Simulation summary

Compound & System & Theory & Remark & Deformation energy of the surface [eV] & Deformation energy of the adsorbate [eV] & Interaction energy of the deformed adsorbate and surface [eV] & Nonlocal dispersion term of the adsorption energy [eV] \\
\hline
InMe3 adsorbed on Ge(100)-(2×1), with one Cl on each dimer atom & undissociated, 0.78 molecules/nm² & r2SCAN+rVV10 & at best metastable, as a reacted form is lower in r2SCAN+rVV10 & 0.01 & 0.01 & -0.45 & -0.26 \\